Computed values

Task: estimate the r2SCAN result for Rh3Cu [C2/m, no. 12].
Answer: lattice constant a 5.301 Å, lattice constant b 5.301 Å and lattice constant c 8.015 Å